Simulation summary

Calculations on the (11-20) surface of rhombohedral copper iron antimonide CuFeSb (R3m) (t_film = 8.1 Å) with HSE06 yield a WF of 4.49 eV.
Calculations on the (100) surface of tetragonal RhPt2Zn intermetallic (I4/mmm) (t_film = 3.8 Å) with HSE06 (remark: doubtful) yield a WF of 5.09 eV.
With r2SCAN, we obtain for the (10-10) surface of hexagonal SrMgAl4 intermetallic (P6/mmm) (t_film = 12.0 Å) a WF of 4.18 eV.
With r2SCAN, we obtain for the (110) surface of tetragonal hafnium platinum indium antimonide Hf2Pt2InSb (I-42d) (t_film = 8.9 Å) a WF of 4.29 eV.
Calculations on the (100) surface of tetragonal tantalum niobium carbide TaNbC2 (P4/nmm) (t_film = 9.4 Å) with r2SCAN yield a WF of 3.85 eV.
Calculations on the (101) surface of tetragonal CaMg5La4 intermetallic (P4/mmm) (t_film = 15.4 Å) with HSE06 yield a WF of 2.91 eV.
With TASK, we obtain for the (101) surface of tetragonal CuHfGeSi (P4/nmm) (t_film = 10.3 Å) a WF of 4.74 eV.
Calculations on the (110) surface of cubic TiVWMn intermetallic (F-43m) (t_film = 8.5 Å) with PBEsol yield a WF of 4.66 eV.